PBEsol ΔSCF on r²SCAN+rVV10 geometries predicts that a surface Zr atom (bonded to 6 O, and to S of the adsorbate; 1.6 Å below the adsorbate-free surface's top heavy atom) beside intact adsorbed MeSH on hydroxylated m-ZrO2(-111) at a bridging OH coverage of 4.5 nm⁻² (coverage 0.75 × 10¹⁴ cm⁻²) (remark: its lab check passed, but had no case like this; at best metastable, as a reacted form is lower; less sure for a transition metal in a compound) has a Zr 3d5/2 binding energy shift relative to the substrate peak of -0.26 eV.